Q: What does optB88-vdW//rev-vdW-DF2 give for P adatom overlayer on Al/Co-terminated CoAl(110) (simulation cell of 0.91 nm² in the surface plane) (remark: not checked against measurements; lies above a mixture of thinner and denser layers in rev-vdW-DF2)?
A: The mean formation energy per adsorbate (14.3 per nm², against PH3(g) and H2(g)) is -0.83 eV.

Q: What does optB88-vdW//rev-vdW-DF2 give for adsorbed CH3C on the Al/Ir-terminated (110) surface of IrAl (simulation cell of 1.02 nm² in the surface plane) (remark: not checked against measurements)?
A: The mean formation energy per adsorbate (1.0 per nm², against CH4(g) and H2(g)) is 1.74 eV, the mean formation energy per adsorbate (2.0 per nm², against CH4(g) and H2(g)) is 1.83 eV, the mean formation energy per adsorbate (2.9 per nm², against CH4(g) and H2(g)) is 1.92 eV, the mean formation energy per adsorbate (4.9 per nm², against CH4(g) and H2(g)) is 2.12 eV, the mean formation energy per adsorbate (5.9 per nm², against CH4(g) and H2(g)) is 2.19 eV and the mean formation energy per adsorbate (7.8 per nm², against CH4(g) and H2(g)) is 2.28 eV.

Q: What does r²SCAN+rVV10//rev-vdW-DF2 give for atomic Ti adlayer on Si-terminated C54-TiSi2(111) (simulation cell of 1.36 nm² in the surface plane) (remark: not checked against measurements; the surface itself rearranges; at best metastable in rev-vdW-DF2; the program warned about an electronic state; may be far too high, as forms that rebuild the surface were set aside)?
A: The mean formation energy per adsorbate (7.3 per nm², against Ti(s)) is -0.22 eV and the mean formation energy per adsorbate (22.0 per nm², against Ti(s)) is 0.24 eV.

Q: What does rev-vdW-DF2 give for I/θ-CuAl2(001) adlayer system with atomic I on the Al termination (simulation cell of 1.46 nm² in the surface plane) (remark: not checked against measurements; the surface itself rearranges)?
A: The mean formation energy per adsorbate (7.5 per nm², against I2(g)) is -1.41 eV and the mean formation energy per adsorbate (8.2 per nm², against I2(g)) is -1.35 eV.

Task: estimate the optB88-vdW//rev-vdW-DF2 result for a layer of adsorbed NH on β-Mo2N(001) with mixed Mo/N termination (simulation cell of 1.08 nm² in the surface plane) (remark: not checked against measurements; the surface itself rearranges; at best metastable in rev-vdW-DF2).
Answer: mean formation energy per adsorbate (13.0 per nm², against NH3(g) and H2(g)) 0.18 eV

Task: estimate the optB88-vdW//rev-vdW-DF2 result for Si-terminated NiSi2(111) with an adlayer of CN (simulation cell of 1.15 nm² in the surface plane) (remark: not checked against measurements; the surface itself rearranges; may be far too high, as forms that rebuild the surface were set aside).
Answer: mean formation energy per adsorbate (15.6 per nm², against CH4(g), NH3(g) and H2(g)) 2.80 eV

Q: What does rev-vdW-DF2 give for adsorbed OH on Si-terminated PtSi(011), with lattice axes ordered b < a < c (simulation cell of 1.58 nm² in the surface plane) (remark: not checked against measurements; lies above a mixture of thinner and denser layers in rev-vdW-DF2)?
A: The mean formation energy per adsorbate (2.5 per nm², against H2O(g) and H2(g)) is -1.51 eV.

Task: estimate the RPBE//rev-vdW-DF2 result for an adlayer of CN on Si-terminated Mo3Si(110) (1.35 nm² cell) (remark: not checked against measurements; the surface itself rearranges).
Answer: mean formation energy per adsorbate (8.9 per nm², against CH4(g), NH3(g) and H2(g)) 3.25 eV

Task: estimate the RPBE//rev-vdW-DF2 result for an adlayer of atomic Si on Mo/Si-terminated tetragonal MoSi2(110) (simulation cell of 1.25 nm² in the surface plane) (remark: not checked against measurements; lies above a mixture of thinner and denser layers in rev-vdW-DF2).
Answer: mean formation energy per adsorbate (5.6 per nm², against SiH4(g) and H2(g)) -0.15 eV and mean formation energy per adsorbate (8.0 per nm², against SiH4(g) and H2(g)) -0.13 eV

Q: What does RPBE//rev-vdW-DF2 give for adsorbed OH on the Co/Si-terminated (100) surface of CoSi (simulation cell of 1.17 nm² in the surface plane) (remark: not checked against measurements; the surface itself rearranges; at best metastable in rev-vdW-DF2)?
A: The mean formation energy per adsorbate (11.9 per nm², against H2O(g) and H2(g)) is -0.12 eV and the mean formation energy per adsorbate (15.4 per nm², against H2O(g) and H2(g)) is 0.23 eV.

Q: What does RPBE//rev-vdW-DF2 give for an adlayer of atomic Si on Ni/Si-terminated NiSi(010) (axes b < a < c) (1.16 nm² cell) (remark: not checked against measurements; at best metastable in rev-vdW-DF2)?
A: The mean formation energy per adsorbate (15.6 per nm², against SiH4(g) and H2(g)) is -0.03 eV and the mean formation energy per adsorbate (17.3 per nm², against SiH4(g) and H2(g)) is 0.11 eV.

Q: What does RPBE//rev-vdW-DF2 give for atomic Si adlayer on Co(0001) (simulation cell of 0.85 nm² in the surface plane) (remark: not checked against measurements; at best metastable in rev-vdW-DF2)?
A: The mean formation energy per adsorbate (16.5 per nm², against SiH4(g) and H2(g)) is -0.30 eV.

Q: What does r²SCAN+rVV10//rev-vdW-DF2 give for adsorbed CH3O on the (321) surface of molybdenum (simulation cell of 1.11 nm² in the surface plane) (remark: the surface itself rearranges; at best metastable in rev-vdW-DF2; a forced packing, past saturation)?
A: The mean formation energy per adsorbate (14.4 per nm², against CH4(g), H2O(g) and H2(g)) is 0.62 eV.

Q: What does rev-vdW-DF2 give for Al-terminated Al3Ti(110) with an adlayer of CH3CH(CH2)CH3 (simulation cell of 1.4 nm² in the surface plane) (remark: not checked against measurements; at best metastable in rev-vdW-DF2; may be far too high, as forms that rebuild the surface were set aside)?
A: The mean formation energy per adsorbate (6.4 per nm², against CH4(g) and H2(g)) is 3.22 eV.

Q: What does RPBE//rev-vdW-DF2 give for N,N'-dimethylacetamidinate on Al3Sc(111) with mixed Al–Sc termination (2.03 nm² cell, Me-amd: N,N'-dimethylacetamidinate) (remark: not checked against measurements)?
A: The mean formation energy per adsorbate (3.4 per nm², against CH4(g), NH3(g) and H2(g)) is 5.49 eV and the mean formation energy per adsorbate (3.9 per nm², against CH4(g), NH3(g) and H2(g)) is 5.99 eV.

Task: estimate the r²SCAN+rVV10//rev-vdW-DF2 result for adsorbed NH2 on the (111) surface of rhodium (simulation cell of 1.01 nm² in the surface plane) (remark: lies above a mixture of thinner and denser layers in rev-vdW-DF2; the slab's lower magnetic state isn't used).
Answer: mean formation energy per adsorbate (9.9 per nm², against NH3(g) and H2(g)) -0.14 eV